Simulation summary

According to r2SCAN meta-GGA, ruthenium substituting for nickel at the Σ7 (321)[-111] symmetric tilt grain boundary in CsCl-type NiAl (0.92 nm² per solute atom) (remark: not checked against measurements) has an E<sub>seg</sub>,min (from a substitutional site in bulk NiAl, negative if bound) of -0.16 eV. At the r2SCAN meta-GGA level, substitutional W on Ni sites at the NiAl(110)/O-terminated α-quartz SiO<sub>2</sub>(0001) coincidence interface (solute at an Ni site, 3.5 Å from the interface plane, 1.74 nm² of interface per solute atom, matching 15:8 surface unit cells, rotated 30°, SiO<sub>2</sub> at 2.9% and 0.8% strain) (remark: not checked against measurements; an idealized interface, with no sites tried inside the SiO2; the partner has distorted) shows a solute segregation energy, referenced to a substitutional site in bulk NiAl (negative values favour segregation) of -0.86 eV.